DFT results

When CdMg4S2Se3 (space group I-4m2) is calculated with LDA+U, the calculated energy band gap is 1.9 eV.
We ran PET-MAD-S 1.6 (machine-learned potential) on AgTl2Sb (space group Amm2) and found that its incompressibility is 26 GPa.